First-principles data

compound	space group	method	V/N [A^3/atom]
HfGe4S6	R3c, No. 161	r2SCAN+rVV10	22.1